DFT results

DD-PBE0 on HSE06 geometries gives the (Ga_Al + Vac_O) complex in alpha-alumina (charge -1, spin 1/2, about C1 symmetry, nucleus: Al with 5 O at 1.79 to 2.09 Å, 2.51 Å from the atom with the most spin) (remark: the isotropic part lacks core polarization) an isotropic ²⁷Al HFCC of 295 MHz and a ²⁷Al anisotropic hyperfine constant b (A∥ = a + 2b) of 15.8 MHz.

ωB97X-D3(BJ) predicts that the transition state of the gas-phase protolysis ScCp2Cl + HCOOH → Sc(HCOO)Cp2 + HCl (reaction path with spin multiplicity 1) has an abs(ν_imag) of 159 cm^-1 and a Hirshfeld charge of the first reactant fragment of 0.16 e.

r2SCAN molecular dynamics gives the recoil ejection of SiF(NH2) from the surface of NH₂/NH-covered β-Si₃N₄(0001) (6.0/6.0 per nm²) after addition of HF at 0.7 per nm² (recoil group: whole SiF(NH₂), direction: outward normal, Si-N bonds to surface: 2, depth of group's Si below highest atom: 1.57 Å, cell: 1.50 nm², temperature: 0 K) (remark: not checked against measurements; may be off, as the trajectory didn't conserve energy well) an estimated residual outward kinetic energy of SiF(NH)(NH₂) after escape, for a recoil energy of 13.35 eV of 0.28 eV.

DD-r2SCAN gives Co_Ga in cubic gallium phosphide (net spin moment: 2 μB for charge 0, 3 μB for charge -1) (remark: depends on the cell's size; such values missed their lab check) an energy released on relaxing charge state 0 from the equilibrium geometry of charge state -1 to its own of 0.05 eV, a Huang-Rhys parameter for charge state 0, from the relaxed geometry of charge state -1 of 2.0, a ħΩ (charge 0, 0/-1 configuration coordinate) of 19 meV, an energy released on relaxing charge state -1 from the equilibrium geometry of charge state 0 to its own of 0.06 eV, a Huang-Rhys parameter for charge state -1, from the relaxed geometry of charge state 0 of 2.2 and a ħΩ (charge -1, 0/-1 configuration coordinate) of 22 meV.